crystal; symmetry; theory; remark; highest optical phonon frequency at Γ [cm-1]
rhombohedral PdCoOSe; R3m, rhombohedral; DFT (PBEsol); without LO-TO splitting; 586